Computed values

At the r²SCAN+rVV10 level, trigonal Pt2Al3 [#164] shows a D(E) averaged from about 0.2 eV below to about 0.2 eV above E_F of 0.164 states/eV per atom. According to r²SCAN+SOC, trigonal HfNb3CN3 [#156] has a D(E) averaged from about 0.2 eV below to about 0.2 eV above E_F of 0.395 states/eV per atom. At the vdW-DF3-opt2 level, hexagonal HfZr2 [#191] shows a D(E) averaged from about 0.2 eV below to about 0.2 eV above E_F of 0.787 states/eV per atom and an average electron speed at the Fermi level of 3.675 10⁵ m/s. According to HSE06 hybrid DFT, A15 Mo3Ir (-2% uniaxial strain parallel to [111]) has a D(E) averaged from about 0.2 eV below to about 0.2 eV above E_F of 0.829 states/eV per atom, a strain energy per atom of 5.196 meV atom⁻¹ and a uniaxial stress (+ tensile, − compressive) of -5.409 GPa. According to r²SCAN+rVV10, orthorhombic TaPd2 [#71] has a D(E) averaged from about 0.2 eV below to about 0.2 eV above E_F of 0.553 states/eV per atom and an average electron speed at the Fermi level of 5.470 10⁵ m/s. At the MS-B86bl level, A15 Cr3Pt (at p = 4.5 GPa) shows a D(E) averaged from about 0.2 eV below to about 0.2 eV above E_F of 1.417 states/eV per atom. At the GGA-PBEsol level, tetragonal PtCuAl2 [#139] shows a D(E) averaged from about 0.2 eV below to about 0.2 eV above E_F of 0.216 states/eV per atom, an average electron speed at the Fermi level of 11.29 10⁵ m/s, a G_VRH of 35.70 GPa, an E_VRH of 100.1 GPa, an elastic constant C11 of 268.7 GPa and an elastic constant C12 of 76.04 GPa. According to r2SCAN meta-GGA, Al4Sb3As [R-3m] (at 4.5 GPa) has a D(E) averaged from about 0.2 eV below to about 0.2 eV above E_F of 0.370 states/eV per atom.